Calculated properties

Compound  Space group  System  Theory  Remark  Result
orthorhombic SnCdSTe  Pmm2  -  DFT (PBEsol)  -  volume 27.0 Å³ per atom
rhombohedral YNa$_2$RbCl$_6$  R3  -  DFT (r2SCAN)  without LO-TO splitting  highest zone-center phonon 265 cm⁻¹
Ra2AuInO4  P4/mmm  -  DFT (PBEsol)  -  calculated band gap 1.26 eV
hexagonal NbS  P-6m2  -  PET-OMAD-S (machine-learned potential)  without LO-TO splitting  highest zone-center phonon 362 cm⁻¹
BaCaLi2Zn2  P-3m1  -  MS-B86bl  -  volume 28.6 Å³ per atom
trigonal Ti$_2$VS$_3$Se$_3$  P3m1  -  DFT (PBEsol)  -  density of states within about 0.2 eV of the Fermi level 0.357 states/eV per atom; spin polarisation near the Fermi level 13.34 %; largest spin moment on one atom 1.119 μB
monoclinic TaLuO$_4$  P2/c  +0.8% uniaxial strain parallel to [010]  hybrid DFT (HSE06)  -  calculated band gap 6.09 eV
orthorhombic CuCd$_2$Ti$_6$  Fmmm  +2.25% [010] uniaxial strain, lateral dimensions fixed  DFT (LDA)  -  density of states within about 0.2 eV of the Fermi level 0.862 states/eV per atom
orthorhombic InAg  Amm2  -  DFT (LDA)  doubtful: it includes the strain energy of another functional's geometry  formation energy 0.02 eV per atom
monoclinic Sb$_4$O$_2$S$_2$TeSe  Cm  -  SevenNet-0+D3(BJ) (machine-learned potential)  -  volume 23.1 Å³ per atom
tetragonal TiSi  P4/mmm  in the TiAl lattice  hybrid DFT (HSE06)  doubtful  mean Fermi velocity 4.792 10⁵ m/s
rhombohedral Sb$_2$Se$_2$Te  R-3m  shear strain of +1.5% between the [11-20] and [0001] directions  rVV10  -  energy relative to the unstrained cell 0.585 meV/atom; shear stress 0.414 GPa
cubic AgLiTe  F-43m  -  DFT (r2SCAN)  -  formation energy -0.65 eV per atom
3R-TaS$_2$  -  -1% (0001) biaxial strain  r2SCAN+rVV10  -  density of states within about 0.2 eV of the Fermi level 0.726 states/eV per atom; mean Fermi velocity 2.772 10⁵ m/s; energy relative to the unstrained cell 3.657 meV/atom; mean in-plane stress, positive in tension -2.905 GPa
monoclinic ordered AgBTe$_{0.5}$SSe$_{0.5}$  C2  -  LDA+SOC  doubtful: it includes the strain energy of another functional's geometry  formation energy -0.11 eV per atom
Ga2Sc2AlN5  R3m  at 6 GPa  DFT (r2SCAN)  -  change in volume -2.425 %
rhombohedral Ba$_2$RbO$_6$At  R-3  -  DFT (LDA)  -  electron effective mass 0.67 electron masses
cubic Ni$_4$MgSb  F-43m  -  hybrid DFT (HSE06)  doubtful: it includes the strain energy of another functional's geometry  formation energy -0.06 eV per atom
RbLi2AsBr6  R-3  -  GAM  doubtful: it includes the strain energy of another functional's geometry  formation energy -1.14 eV per atom
CsLaIn2I6  R3  -  DFT (LDA)  -  lowest optical phonon at the zone centre (negative if imaginary) 22.91 cm⁻¹
Sc2O2Te  P-3m1  -  DFT (PBEsol)  -  lowest optical phonon at the zone centre (negative if imaginary) 120.4 cm⁻¹
monoclinic In$_3$Ag$_3$TeSe$_5$  Cm  -  PET-OMAD-S (machine-learned potential)  -  shear modulus (Hill average) 24.74 GPa; Young's modulus (Hill average) 65.53 GPa; highest zone-centre vibration of the computed cell 160.8 cm⁻¹; energy of mixing from AgInSe2 and AgInTe2 in the R-3m structure 6.897 meV/atom; Poisson's ratio (Hill average) 0.324; longitudinal speed of sound in a polycrystal 3.600 km/s
cubic Y$_3$CdC  Pm-3m  -  MACE-MPA-0 (machine-learned potential)  -  formation energy -0.37 eV per atom
orthorhombic Ir$_2$Mn  Cmmm  -  OFR2  -  magnetic moment 0.86 μB per atom